MoSiC2 [P-4m2], at 5 GPa by LDA → frequency of the lowest Γ-point optical mode (negative values denote imaginary frequencies) 197.9 1/cm
Pb4N2Se [Cmcm] by PET-OMat-S (machine-learned potential) → frequency of the lowest Γ-point optical mode (negative values denote imaginary frequencies) -84.52 1/cm
Pd4Au2Ag3 [C2/m] by PET-OMat-S (machine-learned potential) → frequency of the lowest Γ-point optical mode (negative values denote imaginary frequencies) 58.10 1/cm
Hf2GaAl3 [R-3m] by HSE03 → frequency of the lowest Γ-point optical mode (negative values denote imaginary frequencies) 108.0 1/cm
Ta6W5Nb [Immm] by MACE-MPA-0 (machine-learned potential) → frequency of the lowest Γ-point optical mode (negative values denote imaginary frequencies) 108.6 1/cm
MoP [P63/mmc], -1% biaxial strain in the (0001) plane by LDA → frequency of the lowest Γ-point optical mode (negative values denote imaginary frequencies) 180.5 1/cm
Ga5AlP2Sb4 [C2] by PET-MAD-S 1.6 (machine-learned potential) → frequency of the lowest Γ-point optical mode (negative values denote imaginary frequencies) 64.86 1/cm
GeBi2Te4 [I-4m2] by PET-OMAD-S (machine-learned potential) → frequency of the lowest Γ-point optical mode (negative values denote imaginary frequencies) -86.26 1/cm